Crystal  Functional  Remark  Thermochemical threshold at 0 K [eV]
dissociative electron attachment to gas-phase Hf(NCO)3 forming NCO⁻ and Hf(NCO)2  PBE0-D3(BJ)//ωB97X-D3(BJ)  not checked against measurements  1.98
gas-phase dissociative electron attachment e⁻ + TiCl2(NEt2) → TiCl(NEt2) + Cl⁻  B2GP-PLYP-D3(BJ)//ωB97X-D3(BJ)  not checked against measurements  1.37